Simulation summary

compound & symmetry & case & method & result \\
\hline
HgCN$_{2}$ & P2$_{1}$/c & (010)-plane biaxial strain: +3% & rVV10 & E(ε) − E(0) 5.284 meV/atom; mean in-plane normal stress in the tension-positive convention 1.680 GPa \\
CsRbTl$_{2}$Hg$_{2}$S$_{4}$ & P2 & +1% biaxial strain parallel to (001), zero out-of-plane strain & PET-OMat-S (machine-learned potential) & E(ε) − E(0) 0.345 meV/atom; mean in-plane normal stress in the tension-positive convention 0.137 GPa \\
Y$_{2}$CN$_{2}$O$_{2}$ & P-3m1 & +4.5% [11-20]/[1-100] shear strain & PBEsol & E(ε) − E(0) 4.174 meV/atom; shearing stress (τ) 2.168 GPa \\
SiC & Cmmm & (001)-plane biaxial strain: +0.8% & SCAN+rVV10 & E(ε) − E(0) 1.614 meV/atom; mean in-plane normal stress in the tension-positive convention 2.319 GPa \\
Pd3In & Pm-3m & -1% uniaxial strain along [001] & PET-OMAD-S (machine-learned potential) & E(ε) − E(0) 0.306 meV/atom; uniaxial tensile stress (negative in compression) -0.583 GPa \\
TeO$_{2}$ & C2 & (100)-plane biaxial strain: -1.5% & r2SCAN+SOC & E(ε) − E(0) 1.318 meV/atom; mean in-plane normal stress in the tension-positive convention -0.889 GPa \\
TiGeO$_{4}$ & I-4m2 & (001)-plane biaxial strain: +2.4% & rigid-ion Morse (force field) & E(ε) − E(0) 12.57 meV/atom; mean in-plane normal stress in the tension-positive convention 7.577 GPa \\
BaSeBr & Immm & uniaxial strain ε = -1.5% along [010] & SevenNet-0 (machine-learned potential) & E(ε) − E(0) 0.495 meV/atom; uniaxial tensile stress (negative in compression) -0.284 GPa \\
Ba$_{2}$Zn$_{2}$AsSbF$_{2}$ & P4mm & uniaxial strain ε = -0.5% along [100] & PBEsol & E(ε) − E(0) 0.030 meV/atom; uniaxial tensile stress (negative in compression) -0.230 GPa \\
MgHg2Zn3Te6 & P3m1 & -1.2% uniaxial strain along [0001] & BLYP+U & E(ε) − E(0) 0.909 meV/atom; uniaxial tensile stress (negative in compression) -0.681 GPa \\
pyrite-type SnO$_{2}$ & Pa-3 & +0.75% [110]/[001] shear strain & r2SCAN & E(ε) − E(0) 0.237 meV/atom; shearing stress (τ) 0.917 GPa \\
ScInAl2N4 & P2/m & +1% biaxial strain in the (001) plane & r2SCAN & E(ε) − E(0) 3.252 meV/atom; mean in-plane normal stress in the tension-positive convention 5.359 GPa \\